DFT results

When BaPd3Pt2 (P6/mmm) is calculated with r2SCAN, the highest NQR transition frequency for Pd is 14.0 MHz, the V_zz at the Pt nucleus is -8.69 ×10²¹ V/m² and the asymmetry parameter of the electric field gradient at Pt is 0.00. We ran HSE06 on a vacant arsenic site in WZ InAs and found that its trap level E_t − E_v (+1/0) is 0.47 eV and its trap depth E_c − E_t (+1/0) is 0.00 eV.